DFT results

Compound & Symmetry & Case & Method & Remark & Result \\
\hline
gas-phase reaction ZrCl4 + NH3 → ZrCl3(NH2) + HCl & - & - & transition-state theory on ωB97M(2)//PBE0-D3(BJ) & not checked against measurements; the saddle lies below the separated products; the barrier from the reactants' complex may be much higher & log10 of the rate per molecule in s⁻¹ under 100 Pa of the co-reactant (200 °C) -5.0; log10 of the rate per molecule in s⁻¹ under 100 Pa of the co-reactant (300 °C) -3.5; log10 of the rate per molecule in s⁻¹ under 100 Pa of the co-reactant (400 °C) -2.5 \\
a-SiO$_{2}$ with a surface OH coverage of 4.1 per nm² & - & reaction C2H3O2* + H2O → AcOH + OH* at a full inhibitor layer of acetic acid (bound by AcOH + OH* → C2H3O2* + H2O; 3.4 per nm²), cell footprint 1.45 nm², gas pressure set to 10 Pa & transition-state theory on r2SCAN+rVV10 & this method missed its lab check on layers' densities and losses; one patch of a glass that a learned potential made; the saddle covers only part of the step; the slab has a lower form & Arrhenius activation energy of the reaction from the adsorbed state (250 °C) 0.43 eV; log10 of the prefactor of the reaction from the adsorbed state in s⁻¹ (250 °C) 11.6; log10 of the rate constant of the reaction from the adsorbed state in s⁻¹ (250 °C) 7.5; log10 of the reverse rate constant in s⁻¹ (250 °C) 7.7; log10 of the reaction probability per collision (250 °C) -3.7 \\
clean Ir(111) & - & surface Ir atom (bonded to 9 Ir, and to O of the adsorbate; level with the adsorbate-free surface's top heavy atom) beside intact adsorbed MoOCl4, 0.98 nm⁻² coverage & r2SCAN ΔSCF on r2SCAN+rVV10 geometries & its lab check passed, but had no case like this; partly dissociated, with a bond stretched by over 18%; at best metastable, as a reacted form is lower & core-level Ir 4f7/2 binding energy (from the Fermi level, calibrated to one measured line) 60.75 eV; core-level Ir 4f7/2 binding-energy shift (relative to the substrate's own line) -0.06 eV; initial-state part of the Ir 4f7/2 shift (relative to the substrate's own line) -0.09 eV; final-state (screening) part of the Ir 4f7/2 shift (relative to the substrate's own line) 0.03 eV \\
3R-MoS$_{2}$ & R3m & As interstitial & r2SCAN+rVV10 with HSE06 band edges & a lower state may be missing; a charge may not be stable & transition level above valence band (+2/+1) 0.43 eV; transition level below conduction band (+2/+1) 1.00 eV \\
NCC + CH dissociation channel of the isolated HC$_{3}$N molecule & - & parent molecule: cyanoacetylene & CCSD(T)//ωB97X-D3(BJ) & not checked against measurements & bond dissociation energy at 0 K 9.15 eV \\
gas-phase reaction TiCl$_{4}$ + CH$_{3}$OH → Ti(CH$_{3}$O)Cl$_{3}$ + HCl & - & - & ωB97M-V//ωB97X-D3(BJ) & this method missed its lab check on activation energies & activation enthalpy at 298 K (from separated reactants, singlet path) 19.3 kJ/mol \\
amorphous In-Ga-Zn-O (In:Ga:Zn = 3:1:1) & - & In atom (with a share of the trapped electrons; neighbours O at 2.11, 2.16, 2.26 and 2.28 Å; nearest metal In at 2.72 Å; 4.43 Å from the defect) at interstitial H (charge -1; as a hydroxyl; nearest metals Ga at 2.3 Å, In at 2.5 Å, In at 2.5 Å, In at 2.8 Å and Ga at 2.9 Å) & HSE06 ΔSCF on r2SCAN geometries & not checked against measurements; a learned potential made the glass; it may ionize in a larger cell; metals trap two of the electrons, and in HSE06 such forms are almost never as stable as charge +1; includes a lasting rearrangement of the glass; without the cell's charged background, about 0.2 eV higher per unit of positive charge & core-level In 3d binding-energy shift (relative to its element's mean in the defect-free film) -0.52 eV \\
CH$_{3}$O on Si-terminated t-MoSi$_{2}$(112) & - & 1.24 nm² surface supercell & rev-vdW-DF2 & not checked against measurements; the surface itself rearranges; at best metastable in rev-vdW-DF2; may be far too high, as forms that rebuild the surface were set aside & mean formation energy per adsorbate (12.1 per nm², against CH4(g), H2O(g) and H2(g)) 0.70 eV \\
reaction MoHCp2* → MoH(Cp)* + (Cp)* on Si-terminated Mo3Si(110) & - & - & rev-vdW-DF2 & - & Mo-C distance in the transition state (breaking bond) 2.52 Å; magnitude of the transition state's imaginary frequency (rigid slab) 50 cm-1; net Bader charge on the adsorbate in the transition state -1.49 e; zero-point correction to the forward barrier -0.13 eV \\
amorphous gallium-zinc oxide (2:1 Ga:Zn) & - & Ga atom (bonded to 4 O at 1.84 to 1.88 Å), non-defective cell, melt-quench realization 1 & r2SCAN & such values missed their lab check; a learned potential made the glass & quadrupole coupling C_Q of ⁷¹Ga -5.9 MHz; field-gradient asymmetry η 0.43 \\
SiCl$_{2}$CH$_{3}$ on the Si-terminated PtSi(011) surface (axes b < a < c) & - & - & optB88-vdW//rev-vdW-DF2 & the same calculation in rev-vdW-DF2 missed its lab check & formation energy (against CH4(g), SiH4(g), HCl(g) and H2(g)) -2.74 eV \\
Al$_{2}$Sc & Fd$\bar{3}$m & Cl-on-Sc substitution & r2SCAN & not checked against measurements & formation energy relative to that of Cl's most stable site (extreme Al-rich limit, where a native defect costs no energy) 0.00 eV; formation energy relative to that of Cl's most stable site (extreme Sc-rich limit, where a native defect costs no energy) 1.94 eV; formation energy relative to that of Cl's most stable site (chemical potentials midway between their two extremes) 0.35 eV \\
BiPtSe & P2$_{1}$3 & after r2SCAN structural relaxation & r2SCAN + SOC & - & ballistic conductance per area (across the (001) plane) 0.356 ×10¹⁵ S/m²; ballistic conductance per area (across the (110) plane) 0.335 ×10¹⁵ S/m²; ballistic conductance per area (across the (111) plane) 0.341 ×10¹⁵ S/m² \\
HfZrO$_{4}$ & Pc & H interstitial, polar orthorhombic phase, Hf and Zr in alternate (001) planes, charge 0, spin 1/2, about C1 symmetry, nucleus: Zr with 7 O at 2.05 to 2.25 Å, 3.53 Å from the atom with the most spin & DD-PBE0 on HSE06 geometries & hardly checked against measurements for such a metal; this charge is never the stable one; the orbital term is left out, and may be large; the isotropic part lacks core polarization & axial ⁹¹Zr hyperfine coupling b (A∥ = a + 2b) 1.05 MHz \\
a regular Si-O bond near the interface of amorphous HfO2 on amorphous SiO2 & - & 1.3 Å into the amorphous SiO2 from interface 1, total charge 0, reaction: Si-O + a free H atom → Si• + H-O & HISS & one path at one site in one model; the bonds that change differ from those named; the path may cross electronic states; an end point may not be fully relaxed; more than one step, with one saddle converged; not checked against measurements & forward barrier 2.13 eV \\
amorphous InGaZnO4 & - & O atom (bonded to 2 In and 1 Ga; 3.28 Å from the defect) at interstitial H (charge +1; as a hydroxyl; nearest metals Ga at 2.5 Å, Zn at 2.5 Å, Zn at 2.5 Å, Zn at 2.6 Å and Ga at 3.0 Å) & LAK on r2SCAN geometries & such values missed their lab check; a learned potential made the glass & quadrupole coupling C_Q of ¹⁷O 4.55 MHz \\
α-GaN & - & Be-on-Ga substitution, ground-state configuration in each charge state & HSE06 & not checked against measurements & lowest principal value of the elastic dipole (positive if it expands the crystal) (charge -1, Fermi level at the valence band top) -9.5 eV; middle principal value of the elastic dipole (positive if it expands the crystal) (charge -1, Fermi level at the valence band top) -9.5 eV; highest principal value of the elastic dipole (positive if it expands the crystal) (charge -1, Fermi level at the valence band top) -7.0 eV \\
glassy ZrO$_{2}$ & - & one Ar atom, at the bottleneck of one simulation cell, within a ring of 5 Zr and 5 O, centered 1.74 Å from the nearest atom of the unperturbed glass, shortest contact Ar···O 2.36 Å & r2SCAN on r2SCAN+rVV10 geometries & not checked against measurements; a learned potential made the glass; bonds of the glass change; a lower path may be missing & barrier to permeation (highest point of the easiest path through the glass, relative to the free gas) 6.19 eV; barrier to diffusion (highest point of the easiest path through the glass, relative to the lowest site) 4.60 eV \\
diamond cubic Si & Fd-3m & interstitial Tc, charge 0, spin 1/2, about D2d symmetry, nucleus: Si with 4 Si at 2.33 to 2.36 Å, 4.78 Å from the atom with the most spin, mean of 4 alike & r2SCAN on HSE06 geometries & sensitive to the k-mesh; the isotropic part lacks core polarization & isotropic ²⁹Si hyperfine coupling a 6.14 MHz; axial ²⁹Si hyperfine coupling b (A∥ = a + 2b) 0.28 MHz \\
sigma-5 (310)[001] symmetric tilt grain boundary in fcc Cu with Ta impurity & - & A = 0.81 nm² per solute & RPBE & the same calculation in r2SCAN missed its lab check & segregation energy from a substitutional site in bulk Cu (negative if bound) (most stable site) -0.82 eV \\
monoclinic P21/c Hf$_{0.5}$Zr$_{0.5}$O$_{2}$ with 3.12% cation-site Zn doping and 1.56% of O sites vacant for charge compensation & - & epitaxially strained to the (001) plane of the polar phase at -2% biaxial strain, in its own lowest-energy orientation, single Zr$_{16}$Hf$_{15}$ZnO$_{63}$ SQS & r2SCAN+rVV10 & - & volume per cation site 33.63 Å³; mean in-plane stress (positive if tensile) -9.5 GPa \\
MoI$_{4}$···SiH$_{4}$ precursor complex on the gas-phase oxidative-addition pathway to MoH(SiH$_{3}$)I$_{4}$ & - & triplet state & PBE0-D3(BJ)//ωB97X-D3(BJ) & not checked against measurements & enthalpy at 298 K relative to the separated reactants -6.9 kJ/mol \\
NH adsorbed on β-Si3N4(0001) with 6.0 NH2 and 6.0 NH per nm² & - & adsorbed as the whole molecule, 0.67 per square nanometre & HSE06-D3//r2SCAN+rVV10 & not checked against measurements; at best metastable, as a reacted form is lower in r2SCAN+rVV10 & adsorption energy (negative if bound) -1.30 eV \\
a shorted capacitor of polar (Pca21) Hf0.5Zr0.5O2 (001) between Hf-ended HfN(111) electrodes & - & 8 cation planes thick, ordered alloy, rock-salt HfN strained to fit the film, abrupt single-domain model, polarization counted from cubic fluorite & PBEsol on r2SCAN+rVV10 geometries & not checked against measurements; the electrode is strained by up to 5.3%; the film became distorted at an interface & out-of-plane electric field in the film (negative if it opposes the polarization) -1.6 MV/cm \\